{"compound": "Ni3Cu2Ga2", "space_group": "C2/m", "method": "r2SCAN", "shear modulus [GPa]": 51.1, "Young's modulus [GPa]": 139, "Poisson ratio": 0.36, "density [g/cm³]": 8.99, "hydrostatic bulk modulus [GPa]": 166, "universal anisotropy index": 5.2}
{"compound": "Mn2Fe", "space_group": "C2/c", "method": "r2SCAN", "shear modulus [GPa]": 65.6, "Young's modulus [GPa]": 157, "Poisson ratio": 0.20, "density [g/cm³]": 7.09, "hydrostatic bulk modulus [GPa]": 85.6, "universal anisotropy index": 0.64}
{"compound": "La4ScIn5", "space_group": "P4/mmm", "method": "r2SCAN", "shear modulus [GPa]": 24.6, "Young's modulus [GPa]": 64.1, "Poisson ratio": 0.30, "density [g/cm³]": 6.69, "hydrostatic bulk modulus [GPa]": 53.5, "universal anisotropy index": 2.5}
{"compound": "TaPd2Cu", "space_group": "Pmmn", "method": "r2SCAN", "shear modulus [GPa]": 73.6, "Young's modulus [GPa]": 198, "Poisson ratio": 0.35, "density [g/cm³]": 13.1, "hydrostatic bulk modulus [GPa]": 215, "universal anisotropy index": 0.59}
{"compound": "CuZnAuO4", "space_group": "Imma", "method": "r2SCAN", "shear modulus [GPa]": 25.7, "Young's modulus [GPa]": 70.1, "Poisson ratio": 0.36, "density [g/cm³]": 7.17, "hydrostatic bulk modulus [GPa]": 56.0, "universal anisotropy index": 6.1}
{"compound": "KAuSe2", "space_group": "P4/mbm", "method": "r2SCAN+rVV10", "shear modulus [GPa]": 14.1, "Young's modulus [GPa]": 36.4, "Poisson ratio": 0.29, "density [g/cm³]": 6.09, "hydrostatic bulk modulus [GPa]": 25.8, "universal anisotropy index": 1.4}
{"compound": "Co3Ni5", "space_group": "Cmmm", "method": "r2SCAN", "shear modulus [GPa]": 77.0, "Young's modulus [GPa]": 207, "Poisson ratio": 0.34, "density [g/cm³]": 9.19, "hydrostatic bulk modulus [GPa]": 218, "universal anisotropy index": 7.7}
{"compound": "SrAu2Al2", "space_group": "I4/mmm", "method": "r2SCAN", "shear modulus [GPa]": 20.7, "Young's modulus [GPa]": 56.8, "Poisson ratio": 0.37, "density [g/cm³]": 8.17, "hydrostatic bulk modulus [GPa]": 72.6, "universal anisotropy index": 0.86}
{"compound": "CrZnAl2", "space_group": "I-4m2", "method": "r2SCAN", "shear modulus [GPa]": 71.7, "Young's modulus [GPa]": 172, "Poisson ratio": 0.20, "density [g/cm³]": 4.89, "hydrostatic bulk modulus [GPa]": 94.4, "universal anisotropy index": 0.50}
{"compound": "Mo2O3F", "space_group": "Cmcm", "method": "r2SCAN+U", "shear modulus [GPa]": 68.3, "Young's modulus [GPa]": 184, "Poisson ratio": 0.34, "density [g/cm³]": 5.85, "hydrostatic bulk modulus [GPa]": 187, "universal anisotropy index": 3.3}
{"compound": "LiGeTe2", "space_group": "P-1", "method": "r2SCAN+rVV10", "shear modulus [GPa]": 13.9, "Young's modulus [GPa]": 34.4, "Poisson ratio": 0.24, "density [g/cm³]": 4.91, "hydrostatic bulk modulus [GPa]": 21.5, "universal anisotropy index": 0.78, "expt.": "LiGeTe2 (triclinic): density = 4.9 g/cm³ (X-ray density)"}
{"compound": "C10H13ClO2", "space_group": "P21", "method": "r2SCAN+rVV10", "shear modulus [GPa]": 4.5, "Young's modulus [GPa]": 12.0, "Poisson ratio": 0.34, "density [g/cm³]": 1.43, "hydrostatic bulk modulus [GPa]": 12.2, "universal anisotropy index": 2.4}
{"compound": "Co4PdGa5", "space_group": "P4/mmm", "method": "r2SCAN", "shear modulus [GPa]": 76.7, "Young's modulus [GPa]": 201, "Poisson ratio": 0.31, "density [g/cm³]": 9.37, "hydrostatic bulk modulus [GPa]": 178, "universal anisotropy index": 0.61}
{"compound": "KSmTe2", "space_group": "R-3m", "method": "r2SCAN+rVV10", "shear modulus [GPa]": 19.7, "Young's modulus [GPa]": 48.8, "Poisson ratio": 0.24, "density [g/cm³]": 5.12, "hydrostatic bulk modulus [GPa]": 31.0, "universal anisotropy index": 0.95}
{"compound": "alpha-Zr(HPO4)2·H2O", "method": "r2SCAN+rVV10", "shear modulus [GPa]": 26.1, "Young's modulus [GPa]": 57.4, "Poisson ratio": 0.10, "density [g/cm³]": 2.92, "hydrostatic bulk modulus [GPa]": 23.7, "universal anisotropy index": 1.5, "expt.": "density = 2.72 g/cm³ (α)"}
{"compound": "La5Se5S2", "space_group": "C2/m", "method": "r2SCAN+rVV10", "shear modulus [GPa]": 28.4, "Young's modulus [GPa]": 74.3, "Poisson ratio": 0.31, "density [g/cm³]": 5.52, "hydrostatic bulk modulus [GPa]": 64.8, "universal anisotropy index": 0.42}
{"compound": "V6Ga2Al", "space_group": "P-1", "method": "r2SCAN", "shear modulus [GPa]": 75.8, "Young's modulus [GPa]": 198, "Poisson ratio": 0.31, "density [g/cm³]": 6.37, "hydrostatic bulk modulus [GPa]": 169, "universal anisotropy index": 0.73}
{"compound": "MnScInS3", "space_group": "Cmcm", "method": "r2SCAN", "shear modulus [GPa]": 19.9, "Young's modulus [GPa]": 47.9, "Poisson ratio": 0.20, "density [g/cm³]": 3.89, "hydrostatic bulk modulus [GPa]": 21.5, "universal anisotropy index": 2.7}
{"compound": "Ba5Mg4Ga", "space_group": "P4/mmm", "method": "r2SCAN", "shear modulus [GPa]": 12.4, "Young's modulus [GPa]": 30.3, "Poisson ratio": 0.22, "density [g/cm³]": 3.54, "hydrostatic bulk modulus [GPa]": 18.2, "universal anisotropy index": 1.4}
{"compound": "Ca2Ag2In3", "space_group": "C2/m", "method": "r2SCAN", "shear modulus [GPa]": 24.3, "Young's modulus [GPa]": 63.1, "Poisson ratio": 0.30, "density [g/cm³]": 6.17, "hydrostatic bulk modulus [GPa]": 52.0, "universal anisotropy index": 0.42}
{"compound": "NaVF4", "space_group": "P21/c", "method": "r2SCAN+U", "shear modulus [GPa]": 16.3, "Young's modulus [GPa]": 44.0, "Poisson ratio": 0.35, "density [g/cm³]": 3.24, "hydrostatic bulk modulus [GPa]": 45.1, "universal anisotropy index": 5.3}
{"compound": "Ca2LaBi5", "space_group": "I4/mmm", "method": "r2SCAN+rVV10", "shear modulus [GPa]": 15.3, "Young's modulus [GPa]": 41.7, "Poisson ratio": 0.36, "density [g/cm³]": 8.53, "hydrostatic bulk modulus [GPa]": 51.0, "universal anisotropy index": 0.69}
{"compound": "CdSiN2", "space_group": "I-42d", "method": "r2SCAN", "shear modulus [GPa]": 96.2, "Young's modulus [GPa]": 247, "Poisson ratio": 0.29, "density [g/cm³]": 5.95, "hydrostatic bulk modulus [GPa]": 192, "universal anisotropy index": 1.0}
{"compound": "Ba2PdBi3", "space_group": "Pmm2", "method": "r2SCAN+rVV10", "shear modulus [GPa]": 10.3, "Young's modulus [GPa]": 28.5, "Poisson ratio": 0.38, "density [g/cm³]": 7.94, "hydrostatic bulk modulus [GPa]": 36.0, "universal anisotropy index": 6.6}